DFT results

Task: estimate the HISS result for Si-site B near the boundary between SiO2 and polar-face 4H-SiC (in the 4H-SiC, 3.7 Å away from interface 1 with SiO2, Si face (0001)) (remark: one site in one model; shallow levels aren't counted).
Answer: thermodynamically stable charge state with E_F at the 4H-SiC valence band maximum 0.00 e and thermodynamically stable charge state with the Fermi level at the 4H-SiC CBM -1 e